r²SCAN+rVV10 gives BaSb₂Sn₂ (P6₃/mmc, #194) a mass per unit volume of 6.06 g/cc, a decomposition energy (negative if stable) of 24 meV/atom, an atomisation energy per atom of 3.47 eV per atom and an electronic DOS g(EF) of 0.01 per eV per atom.